Simulation summary

At the HSE06 level, substitutional Pt on the Si site (Pt_Si) in 3C-CSi (ground-state configuration in each charge state) (remark: the spin is unsure; not checked against measurements) shows a ΔEf (q = 0) at a hydrostatic volume change ΔV/V0 = -1.5% of 144 meV, a ΔEf (q = 0) at a hydrostatic volume change ΔV/V0 = +1.5% of -139 meV, a ΔEf at -2% biaxial strain in the (001) plane, lowest-energy defect orientation, q = 0 of 167 meV, a ΔEf at +2% biaxial strain in the (001) plane, lowest-energy defect orientation, q = 0 of -396 meV, a formation enthalpy change of the defect in charge state 0 with uniaxial loading along [110] to -1% strain, preferred orientation of 36 meV and a formation enthalpy change of the defect in charge state 0 with uniaxial loading along [110] to +1% strain, preferred orientation of -107 meV.